First-principles data

Crystal  Space group  Theory  Inverse range of the screening [Å⁻¹]
ScInS3  Cmc21  a fit to the RPA's screening (on r²SCAN's bands)  1.25